Calculated properties

CaLaY2Ru (P4/mmm) by r2SCAN meta-GGA → elastic constant C11 80.0 GPa, elastic constant C12 34.6 GPa, elastic constant C13 25.2 GPa, elastic constant C33 64.0 GPa, elastic constant C44 18.7 GPa, elastic constant C66 17.4 GPa
Cs2Na2CeSe4 (C2/m) by r²SCAN+rVV10 → energy above the ground-state hull 32 meV atom⁻¹, cohesive energy 3.66 eV/atom, theoretical density 4.42 g/cm³
PdCu6Au (P4/mmm) by r2SCAN meta-GGA → average volume per atom 12.7 Å^3/atom
Th2Co2Au (Cmmm) by r2SCAN meta-GGA → plasma frequency ωp 4.08 eV, root-mean-square Fermi velocity 3.79 ×10⁵ m/s, figure of merit ρ0λ 12.4 ×10⁻¹⁶ Ω m², minimum unscreened plasma frequency 3.07 eV, maximum plasma energy ħω_p 4.55 eV, resistivity × MFP along the best axis 10.0 ×10⁻¹⁶ Ω m²
C2H3ClOS (Pnma) by r²SCAN+rVV10 → electron effective mass along [100] 5.4 mₑ, conduction-band effective mass along b 6.2 mₑ, electron effective mass me* along the c direction 9.8 mₑ
Ni2CuGa (Pmmn) by r2SCAN meta-GGA → Fermi-level DOS projected onto Ni 3d orbitals (per eV per Ni atom) 0.51, Fermi-level DOS projected onto Cu 3d orbitals (per eV per Cu atom) 0.13, Fermi-level DOS projected onto Ga 4s orbitals (per eV per Ga atom) 0.045, Fermi-level DOS projected onto Ga 4p orbitals (per eV per Ga atom) 0.30
GdO(NO3) (gadolinium oxynitrate) (Aem2) by HSE06 hybrid DFT → calculated electronic band gap 4.71 eV
Ba12P6N (R-3) by r²SCAN+rVV10 → mean Bader atomic volume of barium 33.7 Å³, mean Bader atomic volume of phosphorus 46.7 Å³, mean Bader atomic volume of nitrogen 24.1 Å³
Ca3Y9Al18CrSiO48 (P1) by r²SCAN+U → 4d orbital population per Y atom (occupied states) 1.1, VBM-referenced center of mass of the occupied Y 4d partial DOS -2.44 eV, 3p orbital population per Al atom (occupied states) 0.7, VBM-referenced center of mass of the occupied Al 3p partial DOS -3.21 eV, 3d orbital population per Cr atom (occupied states) 3.9, VBM-referenced center of mass of the occupied Cr 3d partial DOS -3.74 eV
BaAgCmTe3 (Cmcm) by r²SCAN+rVV10 → valence-band separation Ev1 − Ev2 within the VBM spin channel 0.00 eV
MgMnTeO6 (P-31c) by r²SCAN+U → minimum Mn–O interatomic distance 1.90 Å, minimum Te–O interatomic distance 1.92 Å, minimum Mg–O interatomic distance 2.15 Å
Na3ScAl2Se6 (C2/m) by r2SCAN meta-GGA → electron effective mass along [100] 0.56 mₑ, conduction-band effective mass along b 0.61 mₑ, conduction-band effective mass normal to the (001) plane 22 mₑ
BaSrCe2O6 (P21/m) by HSE06 hybrid DFT → calculated electronic band gap 4.17 eV
Mg6NiO8 (Fm-3m) by GW (G₀W₀@r²SCAN) → calculated electronic band gap 4.08 eV
Rb4YAc3O8 (R-3m) by r2SCAN meta-GGA → mean Bader atomic volume of rubidium 25.7 Å³, mean Bader atomic volume of yttrium 13.7 Å³, mean Bader atomic volume of actinium 22.5 Å³, mean Bader atomic volume of oxygen 17.6 Å³
LaAuTe (P4/nmm) by r²SCAN+rVV10 → mean Bader atomic volume of lanthanum 21.4 Å³, mean Bader atomic volume of gold 26.4 Å³, mean Bader atomic volume of tellurium 38.5 Å³